Computed values

formula  space group  system  method  remark  DOS within ~0.4 eV of EF [states/eV per atom]  spin polarization around the Fermi energy [%]  highest spin magnetic moment among all atomic sites [Bohr magnetons]  strain energy per atom [meV per atom]  uniaxial stress (tension positive) [GPa]
Fe5Sn2Si  #65  [010] axis strained uniaxially by +1.5%  r2SCAN  not the ground state; doubtful: it relaxed to a cell whose proportions differ from the given one's by over 8%  0.709  -34.06  2.896  0.932  1.239